According to DFT-r2SCAN, BaTb2PdO5 in P4/mbm (remark: 4f moments left out) has a net magnetic moment μ of 0.00 μB per atom.